Relaxed structures from a DFT study of the reaction AsH2C(CH3)3(g) → AsHC(CH3)3* + H* (dissociative adsorption) at the two atoms of one dimer (bare Ge and bare Ge) on otherwise Cl-covered Ge(001)-2×1

They can include metastable forms and reference structures, such as a clean host or a free molecule. Learned potentials proposed many of the starting structures, and made any amorphous part.

A slab (AsC4Cl14Ge112H43), relaxed in r2SCAN+rVV10 with the first 64 atoms held:
174
Lattice="16.001 0 0 0 16.001 0 0 0 27.5" pbc="T T F"
H 2 0.829 6
H 6 0.829 6
H 10.001 0.829 6
H 14.001 0.829 6
H 2 3.171 6
H 6 3.171 6
H 10.001 3.171 6
H 14.001 3.171 6
H 2 4.829 6
H 6 4.829 6
H 10.001 4.829 6
H 14.001 4.829 6
H 2 7.171 6
H 6 7.171 6
H 10.001 7.171 6
H 14.001 7.171 6
H 2 8.83 6
H 6 8.83 6
H 10.001 8.83 6
H 14.001 8.83 6
H 2 11.172 6
H 6 11.172 6
H 10.001 11.172 6
H 14.001 11.172 6
H 2 12.83 6
H 6 12.83 6
H 10.001 12.83 6
H 14.001 12.83 6
H 2 15.172 6
H 6 15.172 6
H 10.001 15.172 6
H 14.001 15.172 6
Ge 2 2 7
Ge 6 2 7
Ge 10.001 2 7
Ge 14.001 2 7
Ge 2 6 7
Ge 6 6 7
Ge 10.001 6 7
Ge 14.001 6 7
Ge 2 10.001 7
Ge 6 10.001 7
Ge 10.001 10.001 7
Ge 14.001 10.001 7
Ge 2 14.001 7
Ge 6 14.001 7
Ge 10.001 14.001 7
Ge 14.001 14.001 7
Ge 0 2 8.414
Ge 4 2 8.414
Ge 8.001 2 8.414
Ge 12.001 2 8.414
Ge 0 6 8.414
Ge 4 6 8.414
Ge 8.001 6 8.414
Ge 12.001 6 8.414
Ge 0 10.001 8.414
Ge 4 10.001 8.414
Ge 8.001 10.001 8.414
Ge 12.001 10.001 8.414
Ge 0 14.001 8.414
Ge 4 14.001 8.414
Ge 8.001 14.001 8.414
Ge 12.001 14.001 8.414
Ge 4.027 0 9.821
Ge 7.978 0 9.824
Ge 12.032 0 9.82
Ge 15.973 0 9.823
Ge 4.03 4.002 9.824
Ge 7.979 4.001 9.826
Ge 12.027 3.999 9.823
Ge 15.965 4.002 9.826
Ge 4.024 8 9.819
Ge 7.976 8.001 9.817
Ge 12.03 8 9.821
Ge 15.965 8.001 9.821
Ge 4.03 11.999 9.824
Ge 7.979 12 9.826
Ge 12.027 12.001 9.823
Ge 15.966 12 9.826
Ge 2.001 0 11.16
Ge 10.008 0 11.16
Ge 1.998 3.999 11.156
Ge 10.005 4.006 11.168
Ge 1.995 8.001 11.151
Ge 9.999 8 11.151
Ge 1.998 12.002 11.156
Ge 10.005 11.995 11.169
Ge 6 0 11.305
Ge 14.001 0 11.311
Ge 6.006 4.005 11.312
Ge 13.992 4.011 11.318
Ge 5.999 8.001 11.296
Ge 14.001 8 11.314
Ge 6.006 11.996 11.312
Ge 13.992 11.99 11.317
Ge 2 2.001 12.536
Ge 10.012 1.999 12.535
Ge 1.991 6.002 12.528
Ge 10.027 6.012 12.537
Ge 1.992 10 12.529
Ge 10.026 9.988 12.537
Ge 2 14 12.536
Ge 10.012 14.001 12.536
Ge 6.002 2 12.761
Ge 13.994 2.002 12.764
Ge 6.01 6.015 12.764
Ge 13.951 6.007 12.781
Ge 6.01 9.986 12.764
Ge 13.951 9.994 12.78
Ge 6.002 14.002 12.761
Ge 13.994 13.998 12.764
Ge 0.085 2.001 14.075
Ge 3.914 1.999 14.078
Ge 8.093 1.998 14.067
Ge 11.915 2.014 14.095
Ge 0.067 5.995 14.057
Ge 3.91 6.001 14.067
Ge 8.111 6.039 14.068
Ge 11.882 6.168 14.134
Ge 11.883 9.834 14.132
Ge 0.066 10.005 14.057
Ge 3.91 10 14.067
Ge 8.11 9.962 14.068
Ge 0.085 14 14.075
Ge 3.914 14.001 14.079
Ge 8.092 14.004 14.067
Ge 11.915 13.987 14.095
Ge 0.736 -0.001 15.329
Ge 3.257 0 15.332
Ge 8.745 0 15.329
Ge 11.267 0.001 15.338
Ge 0.732 4.006 15.325
Ge 3.256 4.005 15.323
Ge 8.763 4.014 15.274
Ge 11.289 4.072 15.281
Ge 0.709 8 15.306
Ge 3.227 8.001 15.306
Ge 8.957 8 15.305
Ge 11.288 11.93 15.281
Ge 0.732 11.994 15.324
Ge 3.256 11.997 15.324
Ge 8.763 11.986 15.274
Ge 11.503 8.002 15.824
Cl 7.969 4.016 17.306
Cl 15.964 8 17.332
Cl 7.969 11.981 17.305
Cl 0.001 0 17.354
Cl 3.991 0.001 17.359
Cl 7.997 -0.001 17.352
Cl 11.982 0.001 17.372
Cl 0.003 4.007 17.353
Cl 4.004 4.033 17.351
Cl 11.927 4.076 17.356
Cl 3.938 8.001 17.364
Cl 11.928 11.924 17.356
Cl 0.002 11.994 17.353
Cl 4.004 11.971 17.351
As 7.75 7.992 17.479
H 6.811 6.829 17.587
H 6.809 9.153 17.599
H 10.371 6.729 18.362
H 10.336 9.303 18.385
H 9.076 5.821 19.157
C 9.66 6.741 19.191
C 8.785 7.987 19.179
C 9.624 9.257 19.213
H 9.014 10.16 19.193
H 10.241 6.74 20.117
H 10.204 9.26 20.14
H 7.133 7.064 20.269
C 7.753 7.962 20.302
H 7.105 8.84 20.283
H 8.286 7.962 21.257

A slab (AsC4Cl14Ge112H43), relaxed in r2SCAN+rVV10 with the first 64 atoms held:
174
Lattice="16.001 0 0 0 16.001 0 0 0 27.5" pbc="T T F"
H 2 0.829 6
H 6 0.829 6
H 10.001 0.829 6
H 14.001 0.829 6
H 2 3.171 6
H 6 3.171 6
H 10.001 3.171 6
H 14.001 3.171 6
H 2 4.829 6
H 6 4.829 6
H 10.001 4.829 6
H 14.001 4.829 6
H 2 7.171 6
H 6 7.171 6
H 10.001 7.171 6
H 14.001 7.171 6
H 2 8.83 6
H 6 8.83 6
H 10.001 8.83 6
H 14.001 8.83 6
H 2 11.172 6
H 6 11.172 6
H 10.001 11.172 6
H 14.001 11.172 6
H 2 12.83 6
H 6 12.83 6
H 10.001 12.83 6
H 14.001 12.83 6
H 2 15.172 6
H 6 15.172 6
H 10.001 15.172 6
H 14.001 15.172 6
Ge 2 2 7
Ge 6 2 7
Ge 10.001 2 7
Ge 14.001 2 7
Ge 2 6 7
Ge 6 6 7
Ge 10.001 6 7
Ge 14.001 6 7
Ge 2 10.001 7
Ge 6 10.001 7
Ge 10.001 10.001 7
Ge 14.001 10.001 7
Ge 2 14.001 7
Ge 6 14.001 7
Ge 10.001 14.001 7
Ge 14.001 14.001 7
Ge 0 2 8.414
Ge 4 2 8.414
Ge 8.001 2 8.414
Ge 12.001 2 8.414
Ge 0 6 8.414
Ge 4 6 8.414
Ge 8.001 6 8.414
Ge 12.001 6 8.414
Ge 0 10.001 8.414
Ge 4 10.001 8.414
Ge 8.001 10.001 8.414
Ge 12.001 10.001 8.414
Ge 0 14.001 8.414
Ge 4 14.001 8.414
Ge 8.001 14.001 8.414
Ge 12.001 14.001 8.414
Ge 4.027 0 9.818
Ge 7.979 0 9.821
Ge 12.041 0 9.813
Ge 15.977 0.001 9.822
Ge 4.03 4.002 9.823
Ge 7.981 4.001 9.825
Ge 12.03 4 9.821
Ge 15.966 4.002 9.825
Ge 4.025 8.001 9.822
Ge 7.975 8.001 9.819
Ge 12.022 8.002 9.829
Ge 15.962 8.001 9.821
Ge 4.029 11.998 9.824
Ge 7.98 12 9.827
Ge 12.022 11.998 9.827
Ge 15.964 12 9.826
Ge 10.018 0 11.142
Ge 1.992 8.001 11.15
Ge 2.003 0 11.161
Ge 1.998 3.999 11.154
Ge 10.009 4.007 11.165
Ge 9.99 8.003 11.169
Ge 1.996 12.003 11.155
Ge 10.001 11.983 11.179
Ge 5.999 0 11.297
Ge 14.007 0.001 11.309
Ge 6.007 4.006 11.308
Ge 13.993 4.012 11.319
Ge 6.002 8.003 11.302
Ge 13.998 8 11.316
Ge 6.006 11.995 11.311
Ge 13.99 11.989 11.319
Ge 2.004 2.002 12.536
Ge 10.026 1.994 12.519
Ge 1.989 6.001 12.525
Ge 10.026 6.005 12.545
Ge 1.985 10.001 12.526
Ge 2.004 13.999 12.537
Ge 10.025 14.008 12.518
Ge 10.002 9.985 12.575
Ge 6.001 1.999 12.751
Ge 13.998 2.002 12.763
Ge 6.013 6.013 12.764
Ge 13.949 6.007 12.785
Ge 6.009 9.991 12.773
Ge 13.947 9.992 12.785
Ge 6.001 14.003 12.752
Ge 14 14 12.761
Ge 8.101 1.99 14.033
Ge 8.102 14.021 14.034
Ge 0.089 2.001 14.074
Ge 3.919 2 14.079
Ge 11.918 2.013 14.092
Ge 0.067 5.996 14.06
Ge 3.909 5.999 14.058
Ge 8.108 6.03 14.08
Ge 11.882 6.17 14.143
Ge 11.882 9.832 14.145
Ge 0.065 10.004 14.062
Ge 3.904 10.002 14.06
Ge 8.081 9.981 14.132
Ge 0.089 14 14.075
Ge 3.918 14.001 14.079
Ge 11.92 13.994 14.086
Ge 0.74 0 15.328
Ge 3.261 0 15.332
Ge 8.743 0.005 15.314
Ge 11.265 0.002 15.334
Ge 0.735 4.006 15.325
Ge 3.259 4.006 15.321
Ge 8.762 3.984 15.265
Ge 11.286 4.068 15.279
Ge 0.716 7.999 15.309
Ge 3.235 8 15.295
Ge 8.957 8 15.314
Ge 11.299 11.939 15.274
Ge 0.735 11.995 15.327
Ge 3.259 11.996 15.324
Ge 8.778 12.035 15.273
Ge 11.496 8.003 15.839
Cl 7.974 0.016 17.327
Cl 7.971 3.817 17.291
Cl 4.013 4.043 17.347
Cl 3.985 8.001 17.339
Cl 15.983 7.999 17.339
Cl 4.021 11.963 17.347
Cl 8.041 12.241 17.307
Cl 0.004 0.001 17.353
Cl 3.99 0.001 17.361
Cl 11.978 0.001 17.368
Cl 0.006 4.005 17.353
Cl 11.899 4.075 17.362
Cl 11.933 11.946 17.351
Cl 0.007 11.997 17.356
H 6.662 6.858 17.544
As 8.027 7.485 17.567
H 8.869 6.305 17.948
H 6.761 10.1 18.285
H 9.434 10.074 18.329
C 8.072 8.611 19.21
H 10.248 8.729 19.153
C 9.38 9.391 19.178
C 6.84 9.506 19.195
H 5.924 8.927 19.314
H 6.909 10.205 20.034
H 9.449 9.997 20.086
H 7.136 7.012 20.368
H 8.911 6.995 20.417
C 8.03 7.638 20.384
H 8.006 8.223 21.308

A slab (AsC4Cl14Ge112H43), relaxed in r2SCAN+rVV10 with the first 64 atoms held:
174
Lattice="16.001 0 0 0 16.001 0 0 0 27.5" pbc="T T F"
H 2 0.829 6
H 6 0.829 6
H 10.001 0.829 6
H 14.001 0.829 6
H 2 3.171 6
H 6 3.171 6
H 10.001 3.171 6
H 14.001 3.171 6
H 2 4.829 6
H 6 4.829 6
H 10.001 4.829 6
H 14.001 4.829 6
H 2 7.171 6
H 6 7.171 6
H 10.001 7.171 6
H 14.001 7.171 6
H 2 8.83 6
H 6 8.83 6
H 10.001 8.83 6
H 14.001 8.83 6
H 2 11.172 6
H 6 11.172 6
H 10.001 11.172 6
H 14.001 11.172 6
H 2 12.83 6
H 6 12.83 6
H 10.001 12.83 6
H 14.001 12.83 6
H 2 15.172 6
H 6 15.172 6
H 10.001 15.172 6
H 14.001 15.172 6
Ge 2 2 7
Ge 6 2 7
Ge 10.001 2 7
Ge 14.001 2 7
Ge 2 6 7
Ge 6 6 7
Ge 10.001 6 7
Ge 14.001 6 7
Ge 2 10.001 7
Ge 6 10.001 7
Ge 10.001 10.001 7
Ge 14.001 10.001 7
Ge 2 14.001 7
Ge 6 14.001 7
Ge 10.001 14.001 7
Ge 14.001 14.001 7
Ge 0 2 8.414
Ge 4 2 8.414
Ge 8.001 2 8.414
Ge 12.001 2 8.414
Ge 0 6 8.414
Ge 4 6 8.414
Ge 8.001 6 8.414
Ge 12.001 6 8.414
Ge 0 10.001 8.414
Ge 4 10.001 8.414
Ge 8.001 10.001 8.414
Ge 12.001 10.001 8.414
Ge 0 14.001 8.414
Ge 4 14.001 8.414
Ge 8.001 14.001 8.414
Ge 12.001 14.001 8.414
Ge 4.031 0 9.824
Ge 7.979 0 9.825
Ge 12.032 0 9.821
Ge 15.977 0 9.821
Ge 4.034 4.002 9.826
Ge 7.976 4.001 9.828
Ge 12.019 3.999 9.821
Ge 15.968 4 9.821
Ge 4.028 8 9.825
Ge 7.974 8.001 9.819
Ge 12.026 8 9.822
Ge 15.969 8.001 9.817
Ge 4.034 11.999 9.826
Ge 7.977 12 9.828
Ge 12.019 12.002 9.821
Ge 15.968 12.001 9.821
Ge 2.003 -0.001 11.162
Ge 10.008 0 11.163
Ge 2 3.995 11.152
Ge 9.999 4.009 11.174
Ge 1.996 8 11.153
Ge 9.994 8 11.157
Ge 2.001 12.004 11.151
Ge 9.999 11.992 11.175
Ge 6.004 0 11.312
Ge 14.006 0 11.305
Ge 6.008 4.011 11.323
Ge 13.99 4.001 11.301
Ge 6.004 8 11.308
Ge 14.004 8 11.302
Ge 6.008 11.99 11.323
Ge 13.991 12 11.301
Ge 2.003 2.002 12.537
Ge 10.013 2 12.539
Ge 1.992 5.995 12.523
Ge 10.013 6.015 12.549
Ge 1.992 10.004 12.524
Ge 10.013 9.985 12.549
Ge 2.003 13.998 12.537
Ge 10.012 14.001 12.539
Ge 13.952 5.995 12.75
Ge 13.952 10.006 12.749
Ge 6.007 2.003 12.77
Ge 14 2 12.756
Ge 6.013 6.02 12.788
Ge 6.012 9.981 12.788
Ge 6.006 13.999 12.769
Ge 14 14.001 12.756
Ge 0.053 5.98 14.031
Ge 0.052 10.022 14.031
Ge 0.087 2.002 14.075
Ge 3.915 2.002 14.082
Ge 8.1 1.998 14.082
Ge 11.925 2.01 14.087
Ge 3.899 6.007 14.078
Ge 8.11 6.034 14.118
Ge 11.899 6.161 14.106
Ge 11.899 9.841 14.106
Ge 3.899 9.995 14.079
Ge 8.109 9.968 14.117
Ge 0.086 14 14.074
Ge 3.914 14 14.082
Ge 8.099 14.003 14.082
Ge 11.925 13.992 14.088
Ge 0.736 0 15.326
Ge 3.256 0.001 15.333
Ge 8.756 0 15.339
Ge 11.279 0.001 15.338
Ge 0.73 4.008 15.325
Ge 3.251 4.006 15.327
Ge 8.802 4.005 15.293
Ge 11.322 4.073 15.267
Ge 0.645 8.001 15.254
Ge 3.15 8.001 15.293
Ge 9.017 8.001 15.305
Ge 11.321 11.93 15.266
Ge 0.729 11.993 15.324
Ge 3.25 11.996 15.327
Ge 8.801 11.996 15.292
Ge 11.57 8.002 15.78
Cl 11.98 4.097 17.334
Cl 15.872 8 17.27
Cl 11.978 11.904 17.334
Cl 3.985 0 17.361
Cl 8.012 -0.001 17.364
Cl 12.001 0.001 17.368
Cl 0.002 4.016 17.353
Cl 4.014 4.033 17.35
Cl 8.111 4.02 17.356
Cl 3.629 7.999 17.405
Cl 0 11.983 17.352
Cl 4.012 11.97 17.351
Cl 8.112 11.979 17.356
Cl 15.999 15.999 17.35
As 8.67 8.002 17.804
H 5.993 6.638 17.959
H 5.989 9.362 17.963
H 9.539 6.853 18.233
H 9.54 9.15 18.233
C 6.393 6.729 18.969
C 6.394 9.273 18.97
H 6.987 5.841 19.186
C 7.203 8.001 19.169
H 6.987 10.162 19.185
H 5.541 6.745 19.655
H 5.545 9.257 19.66
C 7.905 8.001 20.522
H 8.522 7.114 20.668
H 8.519 8.891 20.67
H 7.133 7.999 21.299
